First-principles data

With ωB97M-V//ωB97X-D3(BJ), we obtain for gaseous InS⁺ (cation of: indium monosulfide) a spin multiplicity of the ground state of 3.
Calculations on gaseous AlH2(PH3)⁻ (anion of: dihydrido(phosphine)aluminium) with ωB97M-V//ωB97X-D3(BJ) yield a spin multiplicity of the ground state of 1.
With ωB97M-V//ωB97X-D3(BJ), we obtain for gaseous Ga(tBu)2⁺ (cation of: bis(tert-butyl)gallium) a spin multiplicity of the ground state of 1.
With ωB97M-V//ωB97X-D3(BJ), we obtain for gaseous RuF(CO)⁺ (cation of: carbonylfluororuthenium) (remark: a ground state's spin is unsure) a spin multiplicity of the ground state of 3.
Calculations on gaseous NClBr⁺ (cation of: bromochloronitrogen) with ωB97M-V//ωB97X-D3(BJ) yield a spin multiplicity of the ground state of 1.
Calculations on gaseous FeOBr (name: bromooxoiron) with ωB97M-V//ωB97X-D3(BJ) yield a spin multiplicity of the ground state of 6.
Calculations on gaseous Ru(CO)(PMe3) (name: carbonyl(trimethylphosphine)ruthenium) with ωB97M-V//ωB97X-D3(BJ) (remark: a ground state's spin is unsure) yield a spin multiplicity of the ground state of 1.
Calculations on gaseous IrOCl⁺ (cation of: chlorooxoiridium) with ωB97M-V//ωB97X-D3(BJ) yield a spin multiplicity of the ground state of 2.
Calculations on gaseous RhMeF2⁺ (cation of: difluoro(methyl)rhodium) with ωB97M-V//ωB97X-D3(BJ) yield a spin multiplicity of the ground state of 4.
Calculations on gaseous FeF2(CO)3⁺ (cation of: tricarbonyldifluoroiron) with ωB97M-V//ωB97X-D3(BJ) (remark: a ground state's spin is unsure) yield a spin multiplicity of the ground state of 6.
Calculations on gaseous Fe(CO)3(NCMe)⁻ (anion of: (acetonitrile)tricarbonyliron) with ωB97M-V//ωB97X-D3(BJ) yield a spin multiplicity of the ground state of 2.
With ωB97M-V//ωB97X-D3(BJ), we obtain for gaseous TeMe⁺ (cation of: methyltellurium) a spin multiplicity of the ground state of 3.
Calculations on gaseous Ga(CH2)(CH3)2 with ωB97M-V//ωB97X-D3(BJ) yield a ground-state spin multiplicity of 2.
Calculations on gaseous CrBr3 with ωB97M-V//PBE0-D3(BJ) yield a ground-state spin multiplicity of 4.
With ωB97M-V//PBE0-D3(BJ), we obtain for gaseous Mo(acac)3 (acac: acetylacetonato) a ground-state spin multiplicity of 4.
Calculations on gaseous In(OtBu) with ωB97M-V//PBE0-D3(BJ) yield a ground-state spin multiplicity of 1.